{"compound": "(101)-oriented α-cristobalite SiO2 with 4.9 single surface silanol groups per square nanometer", "system": "etch step (*O)3SiF + HF(g) + iPrOH(g) → (*O)2SiF2 + *OH + CH3(CH(CH3)(OH))(g) (HF breaking the Si-O back bond, with iPrOH as the proton's relay), 1.63 nm² surface cell", "method": "rev-vdW-DF2//r2SCAN+rVV10", "remark": "not checked against measurements", "coadsorption energy E_coads of both reactant molecules (negative = bound) [eV]": -1.38, "energy of the separated products relative to the separated reactants [eV]": 0.15, "ΔE_rxn (separated reactants → separated products, best site found) [eV]": -0.35, "ΔE_rxn from isolated reactants to adsorbed products (before desorption) [eV]": -0.55}